Relaxed structures from a DFT study of Si on Hf's site next to Y on Hf's site in HfO2 (Pca21)

They can include metastable forms and reference structures, such as a clean host or a free molecule. Learned potentials proposed many of the starting structures, and made any amorphous part.

A periodic cell (Hf46O96SiY, charge -3), relaxed in r2SCAN:
144
Lattice="-5.2462 -10.0603 5.0588 -5.2462 5.0301 -10.1176 5.2462 -5.0301 -10.1176" pbc="T T T"
Hf -0.174 -1.164 -17.709
O -1.385 0.206 -16.46
O -1.409 -4.84 -16.433
O -3.299 -2.903 -15.855
O -0.713 -2.16 -15.899
Hf -2.445 -6.206 -15.172
Hf 0.171 -3.841 -15.167
Hf -2.471 -1.156 -15.191
O -3.773 -5.222 -13.893
O -1.19 -4.849 -13.909
O -3.82 -0.246 -13.862
O -1.22 0.19 -13.949
O -4.537 -7.9 -13.375
O -1.907 -2.187 -13.384
O -1.913 -7.201 -13.346
O -4.54 -2.878 -13.336
O 0.693 -2.892 -13.324
Hf -2.785 -8.904 -12.66
Hf -0.153 -6.205 -12.661
Hf -0.174 -1.167 -12.664
Hf -5.371 -6.213 -12.632
Hf 2.452 -3.862 -12.647
Hf -2.776 -3.838 -12.629
Hf -2.798 1.167 -12.641
O -1.385 0.14 -11.451
O -4.023 -10.245 -11.398
O -1.397 -9.82 -11.368
O -3.99 -5.232 -11.371
O 1.219 -5.229 -11.398
O -1.393 -4.847 -11.387
O 3.831 -4.84 -11.382
O -4.022 -0.191 -11.358
O -3.316 -7.899 -10.848
O -5.913 -7.178 -10.823
O -0.682 -7.184 -10.827
O -3.336 -2.851 -10.819
O 1.919 -2.887 -10.775
O -5.95 -2.153 -10.802
O -0.72 -2.199 -10.848
O -3.327 2.165 -10.795
Hf -2.439 -11.225 -10.123
Hf -5.079 -8.886 -10.133
Hf 0.168 -8.88 -10.11
Hf -2.448 -6.214 -10.118
Hf 2.785 -6.198 -10.109
Hf -5.061 -3.857 -10.112
Hf 0.15 -3.876 -10.13
Hf -2.432 -1.109 -10.096
Hf -5.08 1.164 -10.115
O -1.591 0.559 -9.062
O -3.848 -10.26 -8.869
O 1.392 -5.244 -8.881
O -1.248 -4.863 -8.871
O 4.028 -4.836 -8.86
O -1.214 -9.87 -8.847
O -3.857 -5.256 -8.846
O -6.477 -4.832 -8.841
O -3.952 -0.27 -8.835
O -6.5 0.224 -8.834
O -1.945 -12.215 -8.272
O -4.557 -7.904 -8.323
O 0.699 -7.9 -8.285
O -7.166 -7.201 -8.279
O -1.918 -7.235 -8.324
O 3.304 -7.183 -8.281
O -4.584 -2.901 -8.268
O -7.191 -2.156 -8.282
O -1.946 -2.199 -8.331
O -4.577 2.168 -8.306
O 0.561 -3.038 -8.172
Si -0.343 -1.625 -7.689
Hf -0.168 -11.251 -7.602
Hf -2.819 -8.898 -7.574
Hf 2.448 -8.884 -7.574
Hf -5.442 -6.239 -7.562
Hf -0.178 -6.198 -7.581
Hf -8.053 -3.875 -7.593
Hf -2.833 -3.895 -7.576
Hf 2.434 -3.857 -7.568
Hf -5.436 -1.173 -7.593
Hf -2.817 1.186 -7.594
O 1.278 -5.323 -6.359
O -1.494 -4.94 -6.364
O -4.036 -10.299 -6.345
O 1.218 -10.277 -6.319
O -1.399 -9.857 -6.322
O -9.279 -5.224 -6.31
O -4.076 -5.212 -6.316
O -6.674 -4.851 -6.309
O -4.048 -0.178 -6.322
O -1.48 0.377 -6.265
O -0.783 -2.083 -6.058
O -0.678 -12.238 -5.787
O -3.373 -7.864 -5.839
O -0.693 -7.22 -5.76
O -8.556 -2.874 -5.758
O -3.332 -2.855 -5.78
O 2.01 -2.857 -5.787
O -5.944 -2.163 -5.752
O -5.946 -7.218 -5.722
O -3.375 2.218 -5.714
Hf 0.172 -13.925 -5.065
Hf -2.426 -11.224 -5.059
Hf -5.077 -3.855 -5.061
Y 0.11 -3.812 -5.058
Hf -2.416 -1.112 -5.138
Hf 0.185 -8.902 -5.048
Hf -2.476 -6.25 -5.044
Hf -7.686 -6.23 -5.027
Hf -5.091 -8.974 -4.941
O -3.554 -9.976 -3.964
O -1.079 -9.937 -3.786
O -9.102 -5.219 -3.802
O -3.86 -5.238 -3.792
O -6.461 -4.804 -3.787
O -3.819 -0.199 -3.802
O -1.209 0.18 -3.789
O -1.288 -4.914 -3.738
O -1.854 -2.221 -3.361
O -1.906 -7.248 -3.252
O -1.947 -12.226 -3.232
O -4.601 -7.894 -3.181
O -4.524 -2.864 -3.239
O -7.243 -7.056 -3.103
O 0.729 -2.855 -3.104
Hf -2.778 -3.868 -2.556
Hf -2.772 -8.914 -2.476
Hf -5.425 -6.197 -2.499
Hf -0.168 -6.21 -2.523
Hf -0.165 -1.172 -2.514
O -1.317 -9.841 -1.264
O -4.022 -5.188 -1.263
O -3.878 -10.195 -1.202
O -1.398 -4.823 -1.246
O -3.349 -7.817 -0.7
O -3.315 -2.851 -0.72
O -0.713 -2.161 -0.695
O -5.921 -7.138 -0.646
Hf -5.073 -8.939 -0.07
Hf -2.457 -11.206 -0.032
Hf -2.461 -6.183 0.009
O -3.859 -10.284 1.29
O -3.852 -5.222 1.272
O -4.555 -7.917 1.829
